Computed values

monoclinic MnAgAs2O7 in C2; r2SCAN+U; magnetic moment 0.00 μB/atom
orthorhombic Cu2Y4SrBaO10 in Pmc21; r2SCAN shifted to the HSE06 gap; refractive index na at 589 nm 2.04; index of refraction along b at a wavelength of 589 nm 1.96; refractive index n in the crystallographic c direction at λ = 589 nm 2.05
rhombohedral HgMg3Rb2F12 in R-3m; r2SCAN; depth of the other spin channel's band edge below the valence band maximum 0.05 eV; spin splitting between the conduction band edges 4.73 eV
trigonal TcAgRbF6 in P-31c; HSE06; calculated Eg^dir 4.71 eV
Pb2TeO5 in C2/c; HSE06; calculated Eg^dir 3.66 eV; calculated Eg (with SOC) 3.23 eV; calculated minimum direct band gap with spin-orbit coupling 3.51 eV
tetragonal Ru4CrTa5 in P4/mmm; r2SCAN; imaginary part of the dielectric constant due to interband transitions at 0.5 eV 58; imaginary part of the dielectric constant due to interband transitions at 0.75 eV 53; imaginary part of the dielectric constant due to interband transitions at 1 eV 43; imaginary part of the dielectric constant due to interband transitions at 1.25 eV 33; imaginary part of the dielectric constant due to interband transitions at 1.5 eV 29; imaginary part of the dielectric constant due to interband transitions at 2 eV 26
triclinic AgB12H12 in P-1; HSE06; calculated Eg^dir 1.07 eV
orthorhombic NbTiLaO6 in Pna21; r2SCAN shifted to the HSE06 gap; long-wavelength index of refraction 2.23; ion-clamped dielectric constant 4.97; RI at 589 nm 2.30; optical anisotropy Δn in the long-wavelength limit 0.093; birefringence at a wavelength of 589 nm 0.116; constringence 24
Ir3Ge7-type Mo3Sb7; r2SCAN; E_form 0.00 eV/atom
orthorhombic K4Br2ClF in Imma; r2SCAN+rVV10; mean Bader atomic volume of potassium 21.4 Å^3; mean Bader atomic volume of bromine 44.6 Å^3; mean Bader atomic volume of chlorine 36.7 Å^3; mean Bader atomic volume of fluorine 23.1 Å^3
tetragonal RhZnLiF6 in P42nm; r2SCAN shifted to the HSE06 gap; direct-transition absorption onset at α = 1 × 10⁴ cm⁻¹ 4.54 eV; calculated excess of the optical onset over the energy gap 0.22 eV; direct-transition absorption onset at α = 10 × 10⁴ cm⁻¹ 4.81 eV; 589 nm absorption coefficient due to k-conserving transitions 0.00 per μm; photovoltaic efficiency limit of a 0.5 μm film from direct optical transitions 0.0 %
orthorhombic NiMg5 in Pmma; r2SCAN; electronic DOS at the Fermi energy 0.41 per eV per atom